Simulation summary

Mg₃GeS₄ (space group #65) by r²SCAN+rVV10 -> density ρ 3.13 g cm⁻³, energy relative to the most stable decomposition products 86 meV/atom, cohesive energy 4.01 eV/atom
Ce₂Si₃B (space group #191) by GGA-PBE -> density ρ 5.79 g cm⁻³, energy relative to the most stable decomposition products 33 meV/atom, cohesive energy 5.40 eV/atom, N(EF) 0.94 per eV per atom
GaMoO₃ (space group #148) by r²SCAN -> density ρ 6.78 g cm⁻³, energy relative to the most stable decomposition products 87 meV/atom, cohesive energy 5.31 eV/atom
PbAl₂Te₄ (space group #125) by r²SCAN+rVV10 -> density ρ 5.72 g cm⁻³, energy relative to the most stable decomposition products 15 meV/atom, cohesive energy 3.46 eV/atom
Tl2Y2SnS5 (space group R3m) by r²SCAN+rVV10 -> density ρ 5.60 g cm⁻³, energy relative to the most stable decomposition products 25 meV/atom, cohesive energy 4.69 eV/atom
Sc4CuTe2 (space group I4/mcm) by GGA-PBE -> density ρ 5.07 g cm⁻³, cohesive energy 4.23 eV/atom, N(EF) 0.91 per eV per atom
LaNi2H7 (space group Amm2) by r²SCAN -> density ρ 5.63 g cm⁻³, energy relative to the most stable decomposition products 81 meV/atom, N(EF) 0.11 per eV per atom
LuCuOSe (space group #129) by r²SCAN+rVV10 -> density ρ 8.92 g cm⁻³, energy relative to the most stable decomposition products 31 meV/atom, cohesive energy 5.72 eV/atom
NbOsB (space group #51) by r²SCAN -> density ρ 13.23 g cm⁻³, energy relative to the most stable decomposition products 21 meV/atom, cohesive energy 7.48 eV/atom, N(EF) 0.44 per eV per atom
LiV4O8 (space group I-4m2) by r²SCAN+U -> density ρ 3.99 g cm⁻³, energy relative to the most stable decomposition products 91 meV/atom
AcCmTl₂Po₄ (space group #119) by r²SCAN -> density ρ 8.96 g cm⁻³, cohesive energy 3.51 eV/atom
LuNiSn (space group #189) by GGA-PBE -> density ρ 10.09 g cm⁻³, energy relative to the most stable decomposition products -61 meV/atom, cohesive energy 4.67 eV/atom, N(EF) 0.44 per eV per atom
Ca₂Ga (space group #225), without spin polarization by r²SCAN -> density ρ 2.53 g cm⁻³, cohesive energy 2.59 eV/atom, N(EF) 2.65 per eV per atom
ordered Sn₀.₅Si₁.₅Te₃ (space group #166) by GGA-PBE -> density ρ 2.72 g cm⁻³, energy relative to the most stable decomposition products 45 meV/atom, cohesive energy 3.19 eV/atom
CaCdZn (space group #62) by r²SCAN -> density ρ 5.16 g cm⁻³, energy relative to the most stable decomposition products 16 meV/atom, cohesive energy 1.87 eV/atom, N(EF) 0.48 per eV per atom
LiLaSnP₂ (space group #11) by r²SCAN -> density ρ 4.74 g cm⁻³, energy relative to the most stable decomposition products 58 meV/atom, cohesive energy 4.02 eV/atom, N(EF) 0.10 per eV per atom
NaPbSbTe₃ (space group #9) by r²SCAN+rVV10 -> density ρ 6.29 g cm⁻³, energy relative to the most stable decomposition products 10 meV/atom, cohesive energy 2.93 eV/atom
Cu2CdGeTe4 (space group I-42m) by r²SCAN -> density ρ 5.96 g cm⁻³, energy relative to the most stable decomposition products 10 meV/atom, cohesive energy 2.96 eV/atom [experiment: density = 6.05 g/cm³ (tetragonal)]
CoCl₂·2H₂O (space group #12) by r²SCAN -> density ρ 2.66 g cm⁻³, energy relative to the most stable decomposition products 26 meV/atom, cohesive energy 3.51 eV/atom [experiment: CoCl2(H2O)2 (monoclinic, C2/m): density = 2.477 g/cm³]
lanthanum monotelluride (LaTe) (space group #194) by r²SCAN -> density ρ 6.31 g cm⁻³, cohesive energy 4.86 eV/atom, N(EF) 0.626 per eV per atom [experiment: LaTe (cubic, Fm-3m): density = 6.68 g/cm³ (theoretical density)]
UO3 (space group Cmcm) by r²SCAN+rVV10 -> density ρ 6.02 g cm⁻³, cohesive energy 6.79 eV/atom [experiment: UO3 (phase not stated): density = 7.29 g/cm³ (288 to 298 K)]
copper chromium diselenide (CuCrSe₂) (space group #156) by r²SCAN -> density ρ 5.93 g cm⁻³, energy relative to the most stable decomposition products 77 meV/atom, cohesive energy 3.65 eV/atom
Pt₅Cu₄Sb (space group #12) by r²SCAN -> density ρ 15.45 g cm⁻³, cohesive energy 4.77 eV/atom, N(EF) 0.359 per eV per atom
chromium mononitride (CrN) (space group #194) by GGA-PBE -> density ρ 6.69 g cm⁻³, energy relative to the most stable decomposition products 7 meV/atom, cohesive energy 5.21 eV/atom, N(EF) 0.60 per eV per atom [experiment: CrN (NaCl type, Fm-3m): density = 6.1 g/cm³ (X-ray density, X-ray powder diffraction), cohesive energy = 5.14 eV per atom]